{"compound": "InGaZnO4 in a low-density amorphous state at 4.75 g/cm³", "system": "In atom (neighbours O at 2.04, 2.06, 2.20 and 2.25 Å; nearest metal In at 3.26 Å; 2.31 Å from the defect) with the most spin in its sphere at an O vacancy (charge +1; the missing O was bonded to 3 In; nearest metals In at 2.1 Å, In at 2.3 Å, In at 2.5 Å, Ga at 3.2 Å and Zn at 3.6 Å)", "method": "LAK on r2SCAN geometries", "remark": "not checked against measurements; a learned potential made the glass; it may ionize in a larger cell; the isotropic part lacks core polarization; this form is never the stable one in HSE06", "isotropic hyperfine constant A_iso of ¹¹⁵In [MHz]": 1400, "¹¹⁵In A-tensor principal value (smallest by absolute value) [MHz]": 1385, "¹¹⁵In hyperfine coupling tensor principal component (intermediate in magnitude) [MHz]": 1389, "principal value of A(¹¹⁵In) with the largest magnitude [MHz]": 1427}